DFT results

Calculations on a Zn atom (bonded to 4 O; 2.81 Å from the defect) at interstitial H (charge -1; as a hydroxyl; nearest metals Ga at 2.4 Å, Zn at 2.5 Å, Ga at 2.5 Å, Zn at 2.7 Å and Zn at 2.8 Å) in amorphous InGaZnO4 (cooled at 3 K/ps) with r²SCAN (remark: such values missed their lab check; a learned potential made the glass; it may ionize in a larger cell; metals trap two of the electrons, and in HSE06 such forms are almost never as stable as charge +1; includes a lasting rearrangement of the glass) yield an electric quadrupole interaction constant C_Q(⁶⁷Zn) of -20.3 MHz and an EFG tensor asymmetry of 0.62.